First-principles data

r²SCAN+rVV10 run on bare θ-TaN(0001), ending in Ta, F atom (in F4Mo; bonded to Mo; one of 2 alike) of reacted MoF6 (split into F4Mo (on Ta) and 2 × F (on Ta)), coverage 1.12 per nm² (remark: the surface is metastable, as it has a lower form; other products may be lower) finished: internuclear distance of the fluorine-molybdenum bond = 1.86 Å, height above the topmost non-hydrogen atom of the adsorbate-free surface = 3.2 Å